Computed values

formula	space group	functional	result
SrTi2O5 (111)	Pnma, #62	DFT (r2SCAN)	surface energy 0.94 J/m²
MnGaGe	Immm, #71	DFT (r2SCAN)	density 6.73 g/cm³; cohesive energy 3.33 eV/atom; states at Fermi level 0.488 per eV per atom
HfZr2O	Pnna, #52	r2SCAN+rVV10	formation energy -1.52 eV per atom
LBGO (LaGeBO5)	P3121, #152	DFT (r2SCAN)	calculated least direct gap 4.59 eV